HCN adsorbed on N-terminated ε-TaN(10-11)
functional: r2SCAN+rVV10//rev-vdW-DF2
remark: the same calculation in rev-vdW-DF2 missed its lab check
adsorption energy (negative if bound): -3.65 eV
formation energy (against CH4(g), NH3(g) and H2(g)): -0.07 eV

one nickel atom on an unsupported, defect-free monolayer of 1T-PtS2
functional: RPBE on r2SCAN+rVV10 geometries
remark: not checked against measurements; may not be converged
barrier to pass through the sheet from where it lands: 2.47 eV

MoO2Br2 on the (110) surface of molybdenum precovered with 3.6 C2H5 species per nm², 1.12 nm² surface supercell
functional: r2SCAN+rVV10//rev-vdW-DF2
remark: the same calculation in rev-vdW-DF2 missed its lab check on clean surfaces; the layer rearranges into a higher form than its reference, and a lower one may exist; it may split as it lands
change in adsorption energy from the clean surface (positive if weaker): 1.01 eV

trigonal tellurium, substitutional germanium
functional: r2SCAN+rVV10 with HSE06 band edges
remark: a further charge may be stable; this method missed its lab check
highest stable charge: 0.00 e
lowest stable charge: -2 e

CH3C(O)2CHC(CH)O adsorbed on Ru(10-15)
functional: r2SCAN+rVV10//rev-vdW-DF2
remark: the same calculation in rev-vdW-DF2 missed its lab check
formation energy (against CH4(g), H2O(g) and H2(g)): 4.42 eV

first transition state in the aqueous cleavage of the Si-F bond of Si(OSiH3)2(OH)-F (a cluster model of fluorinated SiO2) by water, 3 further explicit waters, in pure water, associative path; at this point: Si-O forms
functional: ωB97M-V/SMD//B3LYP-D4
Si-F Wiberg bond order (bond to the leaving group): 0.55
intrinsic atomic orbital charge on the central Si: 1.95 e
intrinsic atomic orbital charge on the leaving F: -0.61 e
Si-O Wiberg bond order (forming bond): 0.18

a-Ga-Zn-O (cation ratio Ga:Zn = 2:1), Ga atom (bonded to 4 O; 3.01 Å from the defect) at interstitial H (charge +1; as a hydroxyl; nearest metals Ga at 2.4 Å, Zn at 2.5 Å, Ga at 2.7 Å, Ga at 2.8 Å and Zn at 2.8 Å)
functional: LAK on r2SCAN geometries
remark: such values missed their lab check; a learned potential made the glass
quadrupole coupling C_Q of ⁷¹Ga: 16.5 MHz

gold (space group No. 225), under uniaxial tension along [111], all other stress components relaxed
functional: r2SCAN meta-GGA
remark: past the first instability in r2SCAN
distance between the Au-Au neighbours that the load stretches most (at 18.8% tensile strain): 3.253 Å
distance between the Au-Au neighbours that the load stretches most (at 20% tensile strain): 3.278 Å

scission of the Si-N bond of SiF3-NH2 (a Si3N4 model cluster) by OH⁻ in aqueous solution, 3 extra explicit H2O, [etchant] = 1 M, associative pathway
functional: PBE0-D3(BJ)/SMD//B3LYP-D4
remark: this method missed its lab check; the change with temperature is unreliable; ωB97M-V's Si-N barriers are far below those from measured etch rates
log10 of the Eyring rate per bond in s⁻¹ (80 °C, 1 mol/L of etchant): 5.3

gas-phase oxidative addition IrCp(CO) + SiH2Cl2 → IrH(SiHCl2)Cp(CO)
functional: ωB97X-D3(BJ)
Hirshfeld charge on the Ir in the product: 0.06 e

IGZO (space group No. 10), sulfur at the oxygen position, cation-ordered structure, O site coordinated by 1 Ga + 3 In, average distance 2.15 Å, total magnetic moment 1 μB for q = +1 and 0 μB for q = 0, metastable configuration for q = +1
functional: r2SCAN meta-GGA
remark: one charge is never the lowest (negative U); one charge would lose its carrier to a band; from an extrapolated curve; such values missed their lab check
relaxation energy (charge +1, from the geometry of charge 0): 0.30 eV
Huang Rhys factor (charge +1, from the geometry of charge 0): 5.9

gaseous Mo(CO)(PMe3), name: carbonyl(trimethylphosphine)molybdenum
functional: B2GP-PLYP-D3(BJ)//ωB97X-D3(BJ)
remark: the singlet is spin-contaminated, so the true gap is probably about twice this; spin-contaminated
electronic energy of the singlet relative to the triplet: 0.12 eV